Calculated properties

compound  space group  case  method  Eb (lowest direct exciton) [eV]  E_opt (first bright exciton) [eV]  real part of the complex refractive index at 589 nm with excitonic effects  observed
CaSc2O4  Fd-3m  -  HSE06+BSE  0.692  5.158  2.033  -
γ-H4NBr  P4/nmm  under uniaxial strain of +1.5% in the [100] direction  HSE06+BSE  0.577  5.059  1.861  unstrained H4NBr (solid, Pm-3m): refractive index 1.711 (single crystal, at 589.3 nm, 300 K)